With r2SCAN, we obtain for CaCoSi2 in Cmcm, No. 63 a σ_abs/V for a small spherical nanoparticle in water at λ = 400–700 nm of 18 μm²/μm³ and a σ_abs/V for a small spherical nanoparticle in water at λ = 700–1350 nm of 6.7 μm²/μm³.
Calculations on CuLaPt in P-6m2, No. 187 with r2SCAN yield a σ_abs/V for a small spherical nanoparticle in water at λ = 400–700 nm of 14 μm²/μm³ and a σ_abs/V for a small spherical nanoparticle in water at λ = 700–1350 nm of 6.7 μm²/μm³.
With r2SCAN, we obtain for YMg2Cu2 in I4/mmm a σ_abs/V for a small spherical nanoparticle in water at λ = 400–700 nm of 28 μm²/μm³ and a σ_abs/V for a small spherical nanoparticle in water at λ = 700–1350 nm of 4.3 μm²/μm³.
With r2SCAN, we obtain for MnIrCuGa in F-43m a σ_abs/V for a small spherical nanoparticle in water at λ = 400–700 nm of 15 μm²/μm³ and a σ_abs/V for a small spherical nanoparticle in water at λ = 700–1350 nm of 5.0 μm²/μm³.
Calculations on Pd9TaY2 in P4/mmm, No. 123 with r2SCAN yield a σ_abs/V for a small spherical nanoparticle in water at λ = 400–700 nm of 9.1 μm²/μm³ and a σ_abs/V for a small spherical nanoparticle in water at λ = 700–1350 nm of 1.8 μm²/μm³.
With r2SCAN, we obtain for AgAl2Pr in R-3m, No. 166 a σ_abs/V for a small spherical nanoparticle in water at λ = 400–700 nm of 13 μm²/μm³ and a σ_abs/V for a small spherical nanoparticle in water at λ = 700–1350 nm of 6.0 μm²/μm³.
With r2SCAN, we obtain for Ga2HfPd9 in P4/mmm, No. 123 a σ_abs/V for a small spherical nanoparticle in water at λ = 400–700 nm of 12 μm²/μm³ and a σ_abs/V for a small spherical nanoparticle in water at λ = 700–1350 nm of 4.2 μm²/μm³.
With r2SCAN, we obtain for SrAg2Au3 in P6/mmm a σ_abs/V for a small spherical nanoparticle in water at λ = 400–700 nm of 37 μm²/μm³ and a σ_abs/V for a small spherical nanoparticle in water at λ = 700–1350 nm of 3.7 μm²/μm³.
With r2SCAN, we obtain for LaRuSi in P4/nmm, No. 129 a σ_abs/V for a small spherical nanoparticle in water at λ = 400–700 nm of 14 μm²/μm³ and a σ_abs/V for a small spherical nanoparticle in water at λ = 700–1350 nm of 6.7 μm²/μm³.
Calculations on Ba2IrO3 in Immm, No. 71 with r2SCAN yield a σ_abs/V for a small spherical nanoparticle in water at λ = 400–700 nm of 18 μm²/μm³ and a σ_abs/V for a small spherical nanoparticle in water at λ = 700–1350 nm of 6.8 μm²/μm³.
With r2SCAN, we obtain for SmTl3 in Pm-3m a σ_abs/V for a small spherical nanoparticle in water at λ = 400–700 nm of 16 μm²/μm³ and a σ_abs/V for a small spherical nanoparticle in water at λ = 700–1350 nm of 3.2 μm²/μm³.
With r2SCAN, we obtain for Mg2ScZr2 in I4/mmm, No. 139 a σ_abs/V for a small spherical nanoparticle in water at λ = 400–700 nm of 15 μm²/μm³ and a σ_abs/V for a small spherical nanoparticle in water at λ = 700–1350 nm of 4.6 μm²/μm³.
With r2SCAN, we obtain for B2CoFeHf in I-4m2, No. 119 a σ_abs/V for a small spherical nanoparticle in water at λ = 400–700 nm of 15 μm²/μm³ and a σ_abs/V for a small spherical nanoparticle in water at λ = 700–1350 nm of 4.7 μm²/μm³.
With r2SCAN, we obtain for CaSrZn10 in Pmmm, No. 47 a σ_abs/V for a small spherical nanoparticle in water at λ = 400–700 nm of 12 μm²/μm³ and a σ_abs/V for a small spherical nanoparticle in water at λ = 700–1350 nm of 5.7 μm²/μm³.
With r2SCAN, we obtain for Fe4PdZr in F-43m, No. 216 a σ_abs/V for a small spherical nanoparticle in water at λ = 400–700 nm of 15 μm²/μm³ and a σ_abs/V for a small spherical nanoparticle in water at λ = 700–1350 nm of 3.3 μm²/μm³.
With r2SCAN, we obtain for Al3Pd in P2_1/m, No. 11 a σ_abs/V for a small spherical nanoparticle in water at λ = 400–700 nm of 10 μm²/μm³ and a σ_abs/V for a small spherical nanoparticle in water at λ = 700–1350 nm of 3.1 μm²/μm³.